DFT results

An In atom (bonded to 5 O; 3.00 Å from the defect) at interstitial H (charge -1; as a hydroxyl; nearest metals Ga at 2.3 Å, Ga at 2.4 Å, In at 2.8 Å, In at 3.0 Å and In at 3.1 Å) in indium gallium oxide (amorphous, 3 In per 1 Ga) was studied in HSE06 on r2SCAN geometries (remark: such values missed their lab check, which had only other elements; a learned potential made the glass; it may ionize in a larger cell; metals trap two of the electrons, and in HSE06 such forms are almost never as stable as charge +1), where its ¹¹⁵In quadrupole coupling C_Q (eQV_zz/h) equals 176 MHz.
Within LAK on r2SCAN geometries, an In atom (bonded to 4 O; to 5 O without the defect; 3.68 Å from the defect) at an O vacancy (charge 0; the missing O was bonded to 3 Ga; nearest metals Ga at 1.4 Å, Ga at 1.6 Å, Ga at 2.3 Å, In at 3.2 Å and In at 3.7 Å) in indium gallium oxide (amorphous, 1 In per 2 Ga) (remark: such values missed their lab check, which had only other elements; a learned potential made the glass; includes a lasting rearrangement of the glass) is found to have a ¹¹⁵In quadrupole coupling C_Q (eQV_zz/h) of -347 MHz.
Within HSE06 on r2SCAN geometries, an In atom (bonded to 6 O at 2.08 to 2.42 Å) in indium gallium oxide (amorphous, 2 In per 1 Ga) (defect-free quenched configuration #8) (remark: such values missed their lab check, which had only other elements; a learned potential made the glass) is found to have a ¹¹⁵In quadrupole coupling C_Q (eQV_zz/h) of 309 MHz.
Within LAK on r2SCAN geometries, an In atom (bonded to 5 O and 1 H; to 6 O without the defect; 1.95 Å from the defect) at an O vacancy holding two H (charge 0; as two H on metals; the missing O was bonded to 1 In and 2 Ga; nearest metals Ga at 2.1 Å, In at 2.1 Å, Ga at 2.4 Å, Ga at 3.2 Å and In at 3.7 Å) in amorphous In-Ga-Zn-O (In:Ga:Zn = 3:2:1) (remark: such values missed their lab check, which had only other elements; a learned potential made the glass) is found to have a ¹¹⁵In quadrupole coupling C_Q (eQV_zz/h) of 143 MHz.
Within HSE06 on r2SCAN geometries, an In atom (neighbours O at 2.12, 2.15, 2.15 and 2.30 Å; H at 1.82 Å; nearest metal Zn at 3.04 Å; 1.82 Å from the defect) at interstitial H (charge -1; as H on metal; nearest metals In at 1.8 Å, Ga at 1.9 Å, In at 2.5 Å, Zn at 2.6 Å and In at 3.2 Å) in amorphous In-Ga-Zn-O (In:Ga:Zn = 2:3:1) (remark: such values missed their lab check, which had only other elements; a learned potential made the glass; usually not the lowest form at this charge) is found to have a ¹¹⁵In quadrupole coupling C_Q (eQV_zz/h) of 275 MHz and an asymmetry parameter of the nuclear quadrupole interaction of 0.37.
Within HSE06 on r2SCAN geometries, an In atom (bonded to 5 O; to 6 O without the defect; 3.88 Å from the defect) at an O vacancy with one H 4.8 Å away (charge -1; as H on metal; the missing O was bonded to 1 In and 2 Zn; the metals nearest to the vacant site are In at 1.4 Å, Zn at 2.0 Å, Zn at 2.5 Å, Zn at 3.1 Å and Zn at 3.3 Å) in amorphous In-Ga-Zn oxide (In:Ga:Zn = 1:1:2) (remark: such values missed their lab check, which had only other elements; a learned potential made the glass; metals trap two of the electrons, and in HSE06 such forms are almost never as stable as charge +1) is found to have a ¹¹⁵In quadrupole coupling C_Q (eQV_zz/h) of 282 MHz.
An In atom (with a share of the trapped electrons; neighbours O at 2.18, 2.22 and 2.24 Å; H at 2.45 Å; nearest metal Zn at 2.98 Å; 1.72 Å from the defect) at an O vacancy holding one H (charge -1; as H on metal; the missing O was bonded to 2 In and 1 Zn; nearest metals In at 1.7 Å, Zn at 1.8 Å, In at 2.6 Å, Zn at 2.8 Å and In at 3.0 Å) in amorphous In-Zn oxide (In:Zn = 1:5) was studied in HSE06 on r2SCAN geometries (remark: such values missed their lab check, which had only other elements; a learned potential made the glass; it may ionize in a larger cell; metals trap two of the electrons, and in HSE06 such forms are almost never as stable as charge +1), where its ¹¹⁵In quadrupole coupling C_Q (eQV_zz/h) equals -296 MHz and its asymmetry parameter of the nuclear quadrupole interaction equals 0.43.
An In atom (bonded to 6 O at 2.11 to 2.55 Å) in amorphous In-Ga-Zn oxide (In:Ga:Zn = 1:4:1) (defect-free, quenched sample 5) was studied in r²SCAN (remark: such values missed their lab check, which had only other elements; a learned potential made the glass), where its ¹¹⁵In quadrupole coupling C_Q (eQV_zz/h) equals 162 MHz and its asymmetry parameter of the nuclear quadrupole interaction equals 0.47.
Within HSE06 on r2SCAN geometries, an In atom (with a share of the trapped electrons; neighbours O at 2.15, 2.17, 2.18, 2.22 and 2.38 Å; nearest metal In at 3.16 Å; 1.99 Å from the defect) at an O vacancy holding one H (charge -1; as H on metal; the missing O was bonded to 3 In and 1 Zn; nearest metals In at 2.0 Å, In at 2.0 Å, Zn at 2.3 Å, In at 2.7 Å and Zn at 3.2 Å) in amorphous In-Ga-Zn oxide (In:Ga:Zn = 4:2:3) (remark: such values missed their lab check, which had only other elements; a learned potential made the glass; it may ionize in a larger cell; metals trap two of the electrons, and in HSE06 such forms are almost never as stable as charge +1) is found to have a ¹¹⁵In quadrupole coupling C_Q (eQV_zz/h) of 180 MHz and an asymmetry parameter of the nuclear quadrupole interaction of 0.40.
Within LAK on r2SCAN geometries, an In atom (bonded to 5 O and 1 H; to 6 O without the defect; 1.94 Å from the defect) at an O vacancy holding one H (charge -1; as H on metal; the missing O was bonded to 1 In, 1 Ga and 2 Zn; nearest metals Zn at 1.6 Å, Zn at 1.8 Å, Ga at 2.2 Å, In at 2.3 Å and Zn at 2.6 Å) in amorphous In-Ga-Zn-O (In:Ga:Zn = 1:3:6) (remark: such values missed their lab check, which had only other elements; a learned potential made the glass; it may ionize in a larger cell; metals trap two of the electrons, and in HSE06 such forms are almost never as stable as charge +1) is found to have a ¹¹⁵In quadrupole coupling C_Q (eQV_zz/h) of 274 MHz.
An In atom (bonded to 5 O at 2.06 to 2.33 Å) in amorphous In-Ga-Zn-O (In:Ga:Zn = 3:1:1) (defect-free quenched configuration #5) was studied in r²SCAN (remark: such values missed their lab check, which had only other elements; a learned potential made the glass), where its ¹¹⁵In quadrupole coupling C_Q (eQV_zz/h) equals -197 MHz and its asymmetry parameter of the nuclear quadrupole interaction equals 0.42.
Within r²SCAN, an In atom (with a share of the trapped electrons; neighbours O at 2.07, 2.19 and 2.20 Å; nearest metal Ga at 2.54 Å; 2.72 Å from the defect) at interstitial H (charge -1; as a hydroxyl; nearest metals Ga at 2.4 Å, Ga at 2.7 Å, Ga at 2.7 Å, In at 2.7 Å and In at 2.8 Å) in amorphous In-Ga-Zn-O (In:Ga:Zn = 1:3:2) (remark: such values missed their lab check, which had only other elements; a learned potential made the glass; metals trap two of the electrons, and in HSE06 such forms are almost never as stable as charge +1) is found to have a ¹¹⁵In quadrupole coupling C_Q (eQV_zz/h) of -454 MHz and an asymmetry parameter of the nuclear quadrupole interaction of 0.06.